DFT results

clean Si-terminated PtSi(001) surface (MnP-type structure), terminated with the top layer 0.66 Å above the next ((Pt)) layer, (1×1) surface cell by r²SCAN (remark: not checked against measurements) => fraction of electrons reflected into another band 0.02